CdZn₂O₃ in Cm / HSE06@PBE / theoretical E_g: 1.76 eV
C in Fd-3m / r2SCAN+rVV10 / theoretical E_g: 4.31 eV; vs measured: band gap = 5.5 eV (diamond, 300 K)